DFT results

With r²SCAN, we obtain for Ba2Al7Si(1 1 1) surface (P-4m2) a surface formation energy of 0.81 J/m². With r2SCAN+rVV10, we obtain for ZnWB4C16N16 (P-3m1) a ρ_calc of 2.12 g/cm3, an energy above the convex hull of competing phases of 594 meV atom⁻¹ and a cohesive energy of 5.97 eV per atom. With r2SCAN+rVV10, we obtain for Ba2BiInS5 (Cmc21) a total (electronic + ionic) dielectric constant of 23.5. With PBEsol, we obtain for Fe3AlSi2(1 0 3) surface (P4/mmm) (no spin) a surface formation energy of 2.49 J/m².